crystal & system & theory & remark & result \\
\hline
H-terminated Si(111) (one H per surface Si atom) & etch step Br2(g) → Br (on a further Si) + Br (on a further Si), with the surface's Si-Si parted, and Si-H formed (the first reaction of Br2 near the Ge-Si back bond of (*Si)GeBr3), 1.15 nm² slab model & r2SCAN+rVV10 & - & change in outward dipole moment per cell from the initial surface to the transition state -0.53 e Å; transition-state Hirshfeld charge of the reacting silicon atom 0.01 e; transition-state Hirshfeld charge of the reacting germanium atom 0.24 e; outward dipole moment of the cell with the products adsorbed, relative to the unreacted surface -0.32 e Å \\
otherwise H-covered Si(110) & reaction GeCl3* + H* → GeCl2* + HCl(g) (elimination from an adsorbed fragment; the group's Cl leaves with the other site's H, and its Ge atom bonds to that site) at two bonded surface atoms (Ge-GeCl3 and Ge-H), 1.25 nm² cell & r2SCAN+rVV10 & the saddle may be that of another motion & change in outward dipole moment per cell from the initial surface to the transition state 0.06 e Å; transition-state Hirshfeld charge of the reacting hydrogen atom 0.03 e; transition-state Hirshfeld charge of the reacting chlorine atom -0.14 e \\